Computed values

## Ga5N2Sb3 (space group R3m)
PET-MAD-S 1.6 (machine-learned potential) results
min. optical phonon freq. at Γ (imag. as negative): 31.80 cm^-1

## Mo₂CuB₂ (space group Immm, no. 71)
MACE-MPA-0 (machine-learned potential) results
min. optical phonon freq. at Γ (imag. as negative): 137.8 cm^-1

## InB4PSb4 (space group I-4)
QSGW results
calculated electronic band gap: 1.38 eV

## Be₂Zn₃CdSe₂S₂Te₂ (space group P1, no. 1)
r²SCAN results
one-third of the trace of the high-frequency dielectric tensor: 6.444
long-wavelength index of refraction (isotropic average): 2.539

## anti-ThCr2Si2-type La₂BiO₂
PBEsol results
density of electronic states g(E) within roughly 0.4 eV on either side of the Fermi level: 0.164 states/eV per atom

## Zr₂NbMoN₄ (space group Pmm2, no. 25)
HSE06 results
E_form: -1.24 eV per atom

## CsSiS₃ (space group P-1, no. 2)
HISS+SOC results
bulk elastic modulus: 26 GPa

## Al₅As₄Sb (space group R3m, no. 160)
GFN1-xTB (tight binding) results
remark: without LO-TO splitting
highest optical phonon frequency at Γ: 407 cm^-1

## Zn₂HfSnO₆ (space group R3, no. 146)
PBEsol0 results
calculated electronic band gap: 5.07 eV

## CoCuCrS₄ (space group P222, no. 16)
HSE06 results
remark: doubtful: it includes the strain energy of another functional's geometry
ΔH_mix relative to Cu₂CrS₄ (P-42m) and Co₂CrS₄ (P-42m): -21.75 meV per atom

## Pt₄Mg₃In₅ (space group P-43m, no. 215)
PBEsol results
E_form: -0.54 eV per atom

## Ag₂AsS₃ (space group Imm2, no. 44)
LDA results
remark: without LO-TO splitting
highest optical phonon frequency at Γ: 363 cm^-1

## Sc₂TaZn₆ (space group P6/mmm, no. 191)
MACE-MPA-0 (machine-learned potential) results
min. optical phonon freq. at Γ (imag. as negative): 86.51 cm^-1

## Fe4RuIrAl6 (space group I4/mmm)
PBEsol results
Poisson's ratio (Voigt–Reuss–Hill average): 0.254
longitudinal acoustic velocity (polycrystalline average): 6.756 km s⁻¹
S-wave velocity of the polycrystalline material: 3.881 km s⁻¹
Debye temperature (elastic): 558.3 K

## TiNbCuAl₃ (space group R3m, no. 160)
PBEsol results
remark: without LO-TO splitting
highest optical phonon frequency at Γ: 544 cm^-1

## B₄PAs₂Sb (space group R3m, no. 160), (11-20) biaxial strain, ε = +1%
SevenNet-l3i5 (machine-learned potential) results
V/N: 14.5 Å³/atom